hafnium zirconate (HfZrO4) [Pc], native O interstitial, polar orthorhombic phase, Hf and Zr in alternate (001) planes, charge -1, spin 1/2, about C1 symmetry, nucleus: O with 1 Zr at 2.05 Å and 2 Hf at 2.05 to 2.19 Å, 2.37 Å from the atom with the most spin by HSE06 (remark: this charge is never the stable one) → net p spin on the atom (in its PAW sphere) 0.015 electrons
α-cristobalite SiO2(101) with 4.9 single silanols per nm², C atom (in C4H11HfO3; bonded to 3 H and C; one of 2 alike) of the adsorbed product of the step O-Hf(OEt)3* + H2O → O-Hf(OH)(OEt)2* + EtOH (earlier: Hf(OEt)4 monomer binds at O-H and loses OEt as EtOH), coverage 0.61 per nm² by r²SCAN+rVV10 (remark: the product may have lower forms) → bond length C-H 1.09 Å, bond length C-C 1.52 Å, height above the adsorbate-free surface's top heavy atom 2.0 Å
pristine cobalt (0001) substrate, surface Co atom (bonded to 9 Co, and to Cl of the adsorbate; level with the adsorbate-free surface's top heavy atom; one of 6 alike) beside reacted MoOCl4 (split into Cl2MoO (on Co) and 2 × Cl (on Co)), adsorbate coverage of 1.19 per nm² by r²SCAN+rVV10 (remark: other products may be lower) → shortest bond length Co-Co 2.41 Å, longest bond length Co-Co 2.55 Å, bond length Co-Cl (to the adsorbate) 2.31 Å
HBr-mediated In–P bond scission in the InP model cluster InCl2(H2O)-PH2 in water, 3 additional explicit water molecules, 1 M preassociated etchant, incoming ligand binds to the metal first by ωB97M-V/SMD//B3LYP-D4 (remark: this method missed its lab check; the metal has fewer neighbors than in many solids, so may react far more easily than its film; the metal may hold too few waters; ωB97M-V's barriers on metals are below measured ones) → gas-phase electronic part of the Gibbs energy barrier at 25 °C 33.2 kJ/mol, continuum solvation part of the Gibbs energy barrier at 25 °C 19.7 kJ/mol, zero-point part of the Gibbs energy barrier at 25 °C -9.2 kJ/mol, thermal enthalpy part of the Gibbs energy barrier at 25 °C -2.2 kJ/mol, entropic (-TΔS) part of the Gibbs energy barrier at 25 °C 5.2 kJ/mol
silver–hafnium neutral-atom pair in isolation, pair energy minus the sum of the isolated-atom energies, lowest state found by scalar-relativistic r²SCAN (remark: not checked against measurements; lacks spin-orbit coupling, which matters here) → interaction energy (1.1 Å apart) 147.9 eV, interaction energy (1.2 Å apart) 93.72 eV, interaction energy (1.3 Å apart) 59.79 eV, interaction energy (1.4 Å apart) 38.10 eV, interaction energy (1.5 Å apart) 24.22 eV, interaction energy (1.6 Å apart) 15.30 eV
V_O defect in amorphous InGaZnO4 generated with a cooling rate of 270 K/ps, structure 6, 168 atoms per cell by HSE06 + transition-state theory with r²SCAN prefactors (remark: a learned potential made the glass; not checked against measurements) → log10 of the defect's diffusivity in cm²/s (at 100 °C, Fermi level at the conduction band minimum, with trapping at charge 0) -18.8, log10 of the defect's diffusivity in cm²/s (at 200 °C, Fermi level at the conduction band minimum, with trapping at charge 0) -15.1, log10 of the defect's diffusivity in cm²/s (at 300 °C, Fermi level at the conduction band minimum, with trapping at charge 0) -12.6, log10 of the defect's diffusivity in cm²/s (at 400 °C, Fermi level at the conduction band minimum, with trapping at charge 0) -10.9
clean (110) surface of molybdenum, reaction MoO2Cl2 → MoO2Cl2* (between the inhibitors) at a full inhibitor layer of butylamine (bound by BuNH2 → C4H10N* + ½ H2; 5.9 per nm²), less one molecule per cell,, 1.54 nm² supercell by rev-vdW-DF2//r²SCAN+rVV10 (remark: not checked against measurements; the inhibitors move aside, over an unknown barrier; the top may be a constrained point on the way into the layer) → transition-state energy (relative to the separated reactants) 0.53 eV
indium zinc oxide (amorphous, 1 In per 1 Zn), O atom (bonded to 4 In; 2.98 Å from the defect) at an O vacancy (charge 0; the missing O was bonded to 2 In and 1 Zn; nearest metals In at 1.7 Å, Zn at 1.7 Å, In at 1.8 Å, Zn at 3.4 Å and Zn at 3.5 Å) by r²SCAN (remark: not checked against measurements; a learned potential made the glass; with the core hole its sign may differ) → initial-state O 1s binding-energy shift (relative to its element's mean in the defect-free film) 0.17 eV, initial-state O 1s binding-energy shift (relative to the same atom without the defect) 0.12 eV
reaction MoH2Cp2(g) + 5 SiH2Cl2(g) → MoSi2(s) + 3 SiCl2(g) + 5 C2H2(g) + 4 H2(g) + 4 HCl(g) by rev-vdW-DF2 (remark: this method missed its lab check, putting depositions too far uphill) → electronic reaction energy 16.27 eV, reaction free energy with each gas at 1 bar (200 °C) 8.49 eV, reaction free energy with each gas at 1 bar (300 °C) 7.04 eV, reaction free energy with each gas at 1 bar (400 °C) 5.58 eV
gas-phase ion-pair formation e⁻ + AlH(OtBu) → Al(OtBu)⁺ + H⁻ + e⁻ by ωB97M-V//ωB97X-D3(BJ) (remark: not checked against measurements) → thermochemical threshold energy at 0 K 9.12 eV
O interstitial in amorphous In-Ga-O (In:Ga = 1:1), at a site where it rests at charge 0 as a peroxide ion, with O bonded to In at 2.24 Å, In at 2.39 Å, In at 2.63 Å, and O bonded to In at 2.13 Å, In at 2.17 Å, Ga at 2.34 Å by DD-PBE0 (remark: a learned potential made the glass; not checked against measurements, and a related check on crystals missed; a single hole may be bound too weakly; one site in one model; a lower form of another sort isn't counted) → effective correlation energy U -0.99 eV
amorphous In-Ga-Zn-O (In:Ga:Zn = 1:1:2), 18 In atoms, defect-free quenched configuration #6 by HSE06 on r²SCAN geometries (remark: such values missed their lab check, which had only other elements; a learned potential made the glass) → mean size of the quadrupole coupling C_Q of ¹¹⁵In (over all) 210 MHz, mean size of the quadrupole coupling C_Q of ¹¹⁵In (over the 8 bonded to 5 O) 234 MHz, mean size of the quadrupole coupling C_Q of ¹¹⁵In (over the 10 bonded to 6 O) 192 MHz
V_O–H complex near the a-HfO2/a-In3GaZn2O8 interface, in the amorphous In3GaZn2O8, 0.5 Å away from interface 1 by HSE06 (remark: one site in one model; the passivant doesn't stay bonded at the defect; not checked against measurements) → binding energy (positive if bound) relative to a free H atom (charge +1 before and after) 3.82 eV, binding energy (positive if bound) relative to a free H atom (Fermi level at the CBM of amorphous In3GaZn2O8) 2.71 eV
amorphous In-Ga-Zn-O (In:Ga:Zn = 4:1:1), In atom (neighbours O at 2.08, 2.12, 2.18, 2.20, 2.23 and 2.37 Å; nearest metal Zn at 3.15 Å; 2.9 Å from the defect) at interstitial H (charge +1; as a hydroxyl; nearest metals In at 2.4 Å, In at 2.8 Å, In at 2.8 Å, In at 2.9 Å and Ga at 3.0 Å) by r²SCAN ΔSCF (remark: not checked against measurements; a learned potential made the glass; without the cell's charged background, about 0.2 eV higher per unit of positive charge) → core-level In 3d binding-energy shift (relative to its element's mean in the defect-free film) -0.14 eV
aluminium (Al) [Fm-3m], free-standing [110] nanowire (d = 0.46 nm), 3 atoms per unit cell by PBEsol on rescaled r²SCAN geometries (remark: this method missed its lab check on elements' work functions) → work function 4.48 eV
InCl3(ads) on clean Ir(111), coverage 0.98 per nm², reacted: split into InCl2 (on Ir) and Cl (on Ir), 1 In-Cl bond opened by rev-vdW-DF2 (remark: the same calculation in r2SCAN+rVV10 missed its lab check; counts from the monomer, though the vapour can be largely dimers; other products may be lower) → reactive adsorption energy from the gas (negative if exothermic) -2.68 eV
rearranged form of bare β-Ga2O3(010), after adsorbing 2.9 H per nm², reaction 1/2 H2(g) → H(surface), 1.37 nm² cell by rev-vdW-DF2//r²SCAN+rVV10 (remark: not checked against measurements; a rebuilt layer, which a real surface needn't reach) → mean reaction energy (from zero up to this coverage) -0.63 eV
a-Al2O3 (7.2 OH/nm²), reaction O-H* + PH3 → O-PH2* + H2, 1.11 nm² supercell by optB88-vdW//r²SCAN+rVV10 (remark: r2SCAN+rVV10 missed its lab check on barriers; includes a surface proton's move; one patch of a glass that a learned potential made; other bonds change too; the slab has a lower form) → activation barrier (from the adsorbed state) 2.39 eV
the reaction Al(acac)(CH3)2* → Al(CH3)2* + acac* on Rh(211), acac: acetylacetonate by harmonic transition-state theory on rev-vdW-DF2 (remark: this method missed its lab check on barriers; only an estimate, as no saddle converged) → log10 of the forward rate constant in s⁻¹ (200 °C) 4.9, log10 of the forward rate constant in s⁻¹ (300 °C) 6.1, log10 of the forward rate constant in s⁻¹ (400 °C) 7.0, log10 of the backward rate constant in s⁻¹ (300 °C, per site at unit coverages) 4.8, log10 of the reaction probability per collision from the gas (300 °C) 0.0
disilicon dinitride oxide (Si2N2O), O recoil, sinoite lattice with c < b < a, 2-fold Si-coordinated site, cell size 200 atoms, temperature 0 K, [0.34 -0.12 -1] knock-on, 70° off the vector to a bonded neighbour, N atom 3.4 Å ahead with a lateral offset of 0.9 Å by r²SCAN molecular dynamics (remark: not checked against measurements) → energy stored in the relaxed damage (after a recoil of 10.9 eV) 7.25 eV, energy stored in the relaxed damage (after a recoil of 11.9 eV) 7.32 eV
gas-phase reaction SiCl2(OH)2 → SiCl2(OH) + OH by PBE0-D3(BJ) (remark: not checked against measurements) → bond dissociation enthalpy at 298 K 528.1 kJ/mol, reaction entropy at 298 K and 1 bar 172 J/(mol K)
gallium zinc oxide (amorphous, 2 Ga per 1 Zn), Ga atom (with a share of the trapped electrons; neighbours O at 1.86, 1.94 and 1.95 Å; nearest metal Ga at 2.53 Å; 1.42 Å from the defect) at an O vacancy holding one H (charge -1; as H on metal; the missing O was bonded to 3 Ga; nearest metals Ga at 1.4 Å, Ga at 1.6 Å, Ga at 2.2 Å, Ga at 3.4 Å and Zn at 3.4 Å) by LAK on r²SCAN geometries (remark: such values missed their lab check; a learned potential made the glass; metals trap two of the electrons, and in HSE06 such forms are almost never as stable as charge +1) → quadrupole coupling C_Q of ⁷¹Ga -25.3 MHz, field-gradient asymmetry η 0.58
aqueous conversion of [Si(C3H2O4)(C3H3O4)(OH)(H2O)2] (octahedral, singlet, ligand bound by 3 carboxyl O, protonated at carboxyl O) to [Si(C3H3O4)2(OH)2] (tetrahedral, singlet, ligand bound by 2 carboxyl O, protonated at carboxyl O ×2), balanced by liquid water; ligand, in any protonation state: malonate by ωB97M-V/SMD//B3LYP-D4 with no outer waters (remark: not checked against measurements) → standard Gibbs energy change at 25 °C -18.7 kJ/mol
an isolated pair of neutral Pd and Re atoms, lowest electronic state found, the interaction energy over the bare nuclei's repulsion by scalar-relativistic r²SCAN (remark: not checked against measurements) → screening function (0.4 Å apart) 0.0625, screening function (0.45 Å apart) 0.0486, screening function (0.5 Å apart) 0.0382, screening function (0.6 Å apart) 0.0247, screening function (0.7 Å apart) 0.0165, screening function (0.8 Å apart) 0.0110
the sublimation 1/2 In2(C2H6NO)2(Me)4(s) → InC4H12NO(g) (C2H6NO has SMILES CN(C)[O-]), molecular crystal, space group P21/c, 2 formula units per primitive cell, hypothetical packing copied from the Ga analogue by r²SCAN-D4//rev-vdW-DF2 (remark: the same calculation in rev-vdW-DF2 missed its lab check on differences between like compounds; the real compound may be bridged, and far less volatile) → static sublimation energy (no vibrations) 129.4 kJ/mol, sublimation enthalpy at 298 K 122.9 kJ/mol
Al3Sc [Pm-3m], Pd on Al's site by r²SCAN (remark: not checked against measurements) → solution energy (against bulk Pd and bulk Al) -1.24 eV
cyclo[CH(SiH)CHCHCHCH]* → cyclo[CH(Si)CHCHCHCH]* + H* on Si-terminated PtSi(011) (b < a < c) by rev-vdW-DF2 → Si-H distance in the transition state (breaking bond) 1.81 Å, magnitude of the transition state's imaginary frequency (rigid slab) 673 cm-1, net Bader charge on the adsorbate in the transition state -0.80 e, zero-point correction to the forward barrier -0.10 eV
gas-phase dissociation NiCpH⁺ (rearranged) → NiCp + H⁺ by ωB97M-V//ωB97X-D3(BJ) (remark: not checked against measurements) → dissociation energy at 0 K 9.24 eV
reaction AlCpCl2* → AlCpCl* + Cl* on Al-terminated Al3Ti(110) by harmonic transition-state theory on optB88-vdW//rev-vdW-DF2 (remark: the same calculation in rev-vdW-DF2 missed its lab check on barriers) → log10 of the forward rate constant in s⁻¹ (200 °C) 11.1, log10 of the forward rate constant in s⁻¹ (300 °C) 11.4, log10 of the forward rate constant in s⁻¹ (400 °C) 11.7, log10 of the backward rate constant in s⁻¹ (300 °C, per site at unit coverages) 12.6, log10 of the reaction probability per collision from the gas (300 °C) 0.0
dissociation of adsorbed cyclo[CH(SiI2)CHCHCHCH] into adsorbed Cp and SiI2 on the Si-terminated C49-TiSi2(021) surface (lattice parameters a < c < b) by harmonic transition-state theory on optB88-vdW//rev-vdW-DF2 (remark: the same calculation in rev-vdW-DF2 missed its lab check on barriers; an adsorbate has partly split) → log10 of the backward rate constant in s⁻¹ (300 °C, per site at unit coverages) 1.9
zinc-blende gallium(III) phosphide, Hf replacing Ga, defects of charge +1 at 1 × 10²⁰ cm⁻³, no scattering by free electrons or holes by r²SCAN + T-matrix and Boltzmann transport (remark: this method missed its lab check on dopants that give free carriers; the defect's scattering is probably a little low) → mean phonon-defect scattering rate (0.5 THz) 0.048 ns⁻¹, mean phonon-defect scattering rate (1 THz) 1.1 ns⁻¹, mean phonon-defect scattering rate (1.5 THz) 12 ns⁻¹, mean phonon-defect scattering rate (2 THz) 190 ns⁻¹, mean phonon-defect scattering rate (3 THz) 79 ns⁻¹
an O vacancy holding one H in amorphous In-Ga-Zn oxide (In:Ga:Zn = 2:1:3), mean over sites by HSE06 (relaxed in HSE06) (remark: a learned potential made the glass; not checked against measurements) → reaction energy per H of filling the vacancy from H2 gas (negative if favourable) (charge 0 when empty and +1 when filled, Fermi level at the conduction band minimum) -0.45 eV, reaction energy per H of filling the vacancy from H2 gas (negative if favourable) (charge +2 when empty and +1 when filled, Fermi level at the conduction band minimum) -0.43 eV